Calculated properties

Task: estimate the r2SCAN+rVV10 result for BeCd2ZnAs8 (C222).
Answer: cell volume per atom 22.1 Å3/atom

Q: What does r2SCAN give for Ru5Si3 (P4/mmm)?
A: The cell volume per atom is 12.7 Å3/atom.

Q: What does revTPSS give for MoFe5Al2 (R-3m, rhombohedral)?
A: The cell volume per atom is 11.6 Å3/atom.

Task: estimate the r2SCAN result for Li2SrPbV2O8 (Pc, monoclinic).
Answer: cell volume per atom 14.1 Å3/atom

Q: What does r2SCAN give for Zr4AlN2 (Cmcm, orthorhombic)?
A: The cell volume per atom is 15.8 Å3/atom.

Task: estimate the r2SCAN+rVV10 result for Be3SnTe4 (Pm, monoclinic).
Answer: cell volume per atom 25.5 Å3/atom

Task: estimate the HSE06+D3 result for ZnAl2GeSb4 (I-42m).
Answer: cell volume per atom 27.7 Å3/atom

Task: estimate the PBEsol result for In2Pb (P-3m1, trigonal).
Answer: cell volume per atom 27.3 Å3/atom

Task: estimate the r2SCAN result for HfTiAl5Si (Pmm2, orthorhombic).
Answer: cell volume per atom 15.8 Å3/atom

Q: What does r2SCAN give for ZnGa4ON4 (R3m)?
A: The cell volume per atom is 11.5 Å3/atom.

Q: What does r2SCAN give for Na2CuAsS4 (I-4)?
A: The cell volume per atom is 22.1 Å3/atom.

Task: estimate the r2SCAN result for Sc2Tc3Si (P63/mmc, hexagonal).
Answer: cell volume per atom 16.3 Å3/atom

Task: estimate the r2SCAN result for TlLaTeSe (F-43m, cubic).
Answer: cell volume per atom 35.1 Å3/atom

Task: estimate the optB88-vdW result for Li2BiSbSe2S2 (R-3m, rhombohedral).
Answer: cell volume per atom 22.5 Å3/atom

Task: estimate the HSE06 result for Ca2Mg2AlON3 (P3m1, trigonal).
Answer: cell volume per atom 12.8 Å3/atom

Q: What does r2SCAN+rVV10 give for KGaTe2 (I4/mcm, tetragonal)?
A: The cell volume per atom is 31.5 Å3/atom.